r²SCAN+rVV10 run on Au(100) + 17.8 Br/nm² (adsorbed on the bare surface), 1.34 nm² cell (remark: a rebuilt layer, which a real surface needn't reach; from a provisional projection) finished: mean bromine–gold ICOHP for added bromine that is 2-fold coordinated by gold and sits over 0.6 Å below at least one of those atoms = -1.74 eV, average ICOBI(Br–Au) (added Br bound to 2 Au, one or more of which sit over 0.6 Å above it) = 0.29